{"compound": "Ta2WRu9", "space_group": "P4/mmm", "system": "neutral Ta-on-W antisite, 48-atom cell", "method": "GAM", "density of states within about 0.4 eV of the Fermi energy [states/eV per atom]": 1.114}